{"compound": "Cu6AgAu5", "space_group": "C2/m", "system": "(40-1) surface", "method": "r2SCAN", "work function [eV]": 4.9}
{"compound": "Ru5ZnAl7", "space_group": "P-1", "system": "(101) surface", "method": "r2SCAN", "work function [eV]": 4.3}
{"compound": "hexagonal TiAuAl", "space_group": "P6₃/mmc, hexagonal", "system": "(0001) facet", "method": "r2SCAN", "work function [eV]": 3.6}
{"compound": "orthorhombic ZrW₂B₃", "space_group": "Cmcm, orthorhombic", "system": "(0 4 1) facet", "method": "r2SCAN", "work function [eV]": 4.0}